Simulation summary

formula  case  functional  remark  IIR per cell (E ⊥ surface) [km/mol]
Si(110) covered with hydrogen except at the reacting site  band of the bend of SiH bonded to three Si (4 modes per cell) at the reacting site after the step SiH3CH3(g) → SiH2CH3* + H* (at two bonded surface atoms (bare Si and bare Si)), cell area 1.3 nm²  r²SCAN+rVV10  not checked against measurements; this method's intensities are noisy on Si and Ge, and weak ones by twofold or more; the product may have lower forms  2.1
α-cristobalite SiO2(101) with 4.9 NH2 per nm²  band of the bend of NH bonded to Hf and Si (one mode per cell) at the reacting site after the step N-H* + Hf(NEtMe)4 → N-Hf(NEtMe)3* + HNEtMe, 1.6 nm² cell  DFT (PBEsol)  not checked against measurements; one of several forms of this termination; the product may have lower forms  99